DFT results

Formula	Space group	Case	Method	Remark	Integrated spin magnetization in the atom's Voronoi volume [electrons]
diamond cubic silicon	Fd-3m	(Zn_Si–Zn_Si) defect complex, charge -1, spin 1/2, about C2h symmetry, nucleus: Si with 1 Zn at 2.33 Å and 3 Si at 2.33 to 2.36 Å, 4.02 Å from the atom with the most spin, mean of 2 alike	PBEsol on HSE06 geometries	probably depends on the cell's size	0.004